Relaxed structures from a DFT study of S on P's site next to S on P's site in GaP (F-43m)

They can include metastable forms, forms that only their symmetry keeps from distorting, and reference structures, such as a clean host or a free molecule. Many lattices were held, and may come from another functional. Learned potentials proposed many of the starting structures, and made any amorphous part.

A supercell with the defect (108 Ga, 106 P and 2 S atoms, charge +1, net moment 1 μB), relaxed in HSE06:
216
Lattice="0 0 16.3558 0 16.3559 0 -16.3559 0 0" pbc="T T T"
Ga -10.9 0.001 -0.001
Ga -13.618 2.739 0
Ga -8.175 2.723 0.001
Ga -2.73 2.742 0.009
Ga -16.353 5.452 0
Ga -10.898 5.451 0
Ga -5.456 5.453 0
Ga -13.62 8.167 -0.001
Ga -8.179 8.176 0
Ga -16.319 10.837 0.005
Ga -10.901 10.903 0.001
Ga -13.616 13.631 -0.001
Ga -8.181 13.629 0
Ga -2.646 13.608 0.024
Ga -5.447 16.337 0.003
P -15.031 12.294 1.336
P -14.976 1.385 1.387
P -9.543 1.364 1.363
P -4.088 1.367 1.363
P -12.263 4.096 1.366
P -6.817 4.091 1.364
P -1.363 4.097 1.367
P -14.994 6.817 1.361
P -9.545 6.819 1.362
P -4.092 6.816 1.362
P -12.278 9.55 1.359
P -6.813 9.539 1.358
P -1.383 9.547 1.351
P -9.541 12.266 1.363
P -4.101 12.27 1.359
P -12.266 14.994 1.363
P -6.821 14.994 1.364
S -1.302 15.149 1.507
Ga -13.612 0.005 2.732
Ga -8.182 0.002 2.728
Ga -10.9 2.731 2.727
Ga -5.458 2.733 2.733
Ga 0.002 2.752 2.736
Ga -13.626 5.459 2.728
Ga -8.18 5.456 2.727
Ga -2.73 5.457 2.73
Ga -10.906 8.186 2.725
Ga -5.454 8.18 2.725
Ga -0.001 8.182 2.719
Ga -13.647 10.911 2.719
Ga -8.171 10.906 2.723
Ga -2.748 10.911 2.718
Ga -10.9 13.629 2.727
Ga -5.46 13.632 2.717
Ga -2.761 0.117 2.839
Ga -16.319 13.625 2.793
P -12.261 1.369 4.095
P -6.818 1.365 4.09
P -1.343 1.416 4.142
P -14.986 4.1 4.095
P -9.54 4.092 4.09
P -4.091 4.095 4.093
P -12.265 6.821 4.087
P -6.817 6.819 4.088
P -1.364 6.822 4.085
P -15 9.547 4.082
P -9.539 9.546 4.083
P -4.089 9.542 4.088
P -12.277 12.271 4.08
P -6.813 12.272 4.09
P -1.383 12.278 4.082
P -14.979 15.015 4.108
P -9.542 14.993 4.09
P -4.088 14.994 4.09
Ga -13.629 8.182 5.448
Ga -8.181 8.18 5.449
Ga -10.906 10.905 5.444
Ga -5.454 10.905 5.45
Ga -0.001 10.91 5.447
Ga -16.353 0.01 5.478
Ga -10.899 0.002 5.456
Ga -5.457 0.007 5.458
Ga -13.626 2.731 5.456
Ga -8.18 2.729 5.456
Ga -2.733 2.759 5.486
Ga -10.903 5.455 5.452
Ga -5.458 5.457 5.454
Ga 0.001 5.461 5.453
Ga -2.729 8.178 5.451
Ga -13.62 13.63 5.463
Ga -8.179 13.63 5.453
Ga -2.731 13.64 5.466
P -14.985 1.37 6.826
P -9.539 1.364 6.819
P -4.092 1.367 6.821
P -12.264 4.091 6.817
P -6.816 4.09 6.817
P -1.356 4.104 6.828
P -14.989 6.818 6.811
P -9.54 6.816 6.813
P -4.09 6.815 6.814
P -12.265 9.542 6.808
P -6.816 9.542 6.811
P -1.364 9.545 6.807
P -14.994 12.269 6.812
P -9.544 12.267 6.811
P -4.092 12.268 6.814
P -12.263 14.997 6.821
P -6.817 14.994 6.816
P -1.363 14.997 6.822
Ga -13.625 0.002 8.185
Ga -8.179 0 8.184
Ga -2.73 0.004 8.182
Ga -10.903 2.726 8.181
Ga -5.458 2.727 8.184
Ga 0.001 2.728 8.186
Ga -13.629 5.452 8.178
Ga -8.18 5.452 8.178
Ga -2.731 5.451 8.179
Ga -10.903 8.178 8.175
Ga -5.458 8.176 8.173
Ga 0.001 8.177 8.168
Ga -13.626 10.902 8.17
Ga -8.18 10.903 8.173
Ga -2.73 10.9 8.172
Ga -16.353 13.63 8.177
Ga -10.898 13.63 8.179
Ga -5.455 13.63 8.177
P -12.264 1.361 9.547
P -6.816 1.36 9.547
P -1.364 1.36 9.546
P -14.988 4.086 9.544
P -9.54 4.087 9.543
P -4.09 4.086 9.544
P -12.264 6.813 9.539
P -6.815 6.813 9.54
P -1.357 6.801 9.526
P -14.986 9.534 9.529
P -9.54 9.54 9.538
P -4.091 9.537 9.535
P -12.263 12.263 9.534
P -6.816 12.266 9.539
P -1.363 12.263 9.532
P -14.993 14.991 9.542
P -9.541 14.991 9.547
P -4.092 14.993 9.54
Ga -13.628 2.723 10.907
Ga -8.18 2.722 10.907
Ga -2.728 2.723 10.907
Ga -10.903 5.449 10.903
Ga -5.458 5.446 10.903
Ga 0.001 5.445 10.901
Ga -2.734 8.144 10.87
Ga -13.626 8.173 10.899
Ga -8.18 8.174 10.9
Ga -16.354 10.893 10.877
Ga -10.9 10.903 10.899
Ga -5.458 10.896 10.896
Ga -13.618 13.63 10.891
Ga -8.175 13.629 10.907
Ga -2.73 13.621 10.887
Ga -10.904 16.354 10.912
Ga -5.453 16.354 10.908
Ga 0.001 16.352 10.904
P -1.343 9.487 12.213
P -14.976 12.243 12.244
P -14.999 1.358 12.271
P -9.537 1.356 12.273
P -4.086 1.357 12.272
P -12.264 4.082 12.268
P -6.816 4.083 12.269
P -1.364 4.084 12.269
P -14.985 6.804 12.26
P -9.54 6.811 12.266
P -4.092 6.809 12.262
P -12.261 9.535 12.261
P -6.818 9.539 12.265
P -9.543 12.266 12.266
P -4.088 12.267 12.262
P -12.277 14.989 12.275
P -6.805 14.985 12.273
P -1.38 14.984 12.267
Ga -2.761 10.79 13.513
Ga -10.904 2.718 13.631
Ga -5.453 2.721 13.632
Ga 0.001 2.726 13.633
Ga -13.625 5.445 13.628
Ga -8.179 5.446 13.629
Ga -2.73 5.447 13.626
Ga -16.354 8.152 13.619
Ga -10.9 8.173 13.628
Ga -5.458 8.172 13.622
Ga -13.612 10.898 13.624
Ga -8.182 10.902 13.627
Ga -16.313 13.639 13.551
Ga -10.9 13.631 13.629
Ga -5.446 13.626 13.648
Ga -2.741 16.344 13.642
Ga -13.645 16.35 13.636
Ga -8.168 16.352 13.634
S -1.302 12.123 14.836
P -12.276 1.355 14.996
P -6.805 1.357 15
P -1.381 1.363 15.001
P -14.993 4.087 14.995
P -9.541 4.082 14.994
P -4.092 4.09 14.993
P -12.263 6.809 14.989
P -6.817 6.814 14.991
P -1.363 6.807 14.989
P -14.979 9.522 14.97
P -9.542 9.54 14.992
P -4.089 9.54 14.992
P -12.266 12.266 14.992
P -6.821 12.266 14.992
P -15.03 14.97 15.016
P -9.54 14.993 14.993
P -4.069 14.97 15.015
Ga -16.313 0.079 16.347
Ga -2.731 8.163 16.346
Ga -5.46 10.912 16.353
